Computed values

1. PtPdNi3 [Imm2]: MACE-MPA-0 (machine-learned potential) Hill shear modulus 71.77 GPa, Young's modulus E in the Hill approximation 192.3 GPa, polycrystalline Poisson's ratio ν (Hill average) 0.340, isotropic aggregate V_P 4.916 km/s, transverse elastic wave velocity in the polycrystal 2.421 km/s, Θ_D (elastic) 344.6 K
2. Sn7Si2C3 [Cm]: MACE-MPA-0 (machine-learned potential) Hill shear modulus 26.43 GPa, Young's modulus E in the Hill approximation 71.44 GPa, polycrystalline Poisson's ratio ν (Hill average) 0.351, calculated Vickers hardness (empirical relation) 3.991 GPa, isotropic aggregate V_P 4.506 km/s, transverse elastic wave velocity in the polycrystal 2.157 km/s
3. YRu [No. 166]: PET-OMAD-S (machine-learned potential) Hill shear modulus 27.45 GPa, Young's modulus E in the Hill approximation 75.84 GPa, energy relative to the CsCl-type phase 330.3 meV atom⁻¹, polycrystalline Poisson's ratio ν (Hill average) 0.382, isotropic aggregate V_P 4.209 km/s, transverse elastic wave velocity in the polycrystal 1.842 km/s
4. NiCdC6N6 [Fm-3m]: SG4 Hill shear modulus 10.94 GPa, Young's modulus E in the Hill approximation 30.48 GPa, elastic stiffness constant C11 89.88 GPa, elastic stiffness constant C12 26.25 GPa, elastic stiffness constant C44 4.30 GPa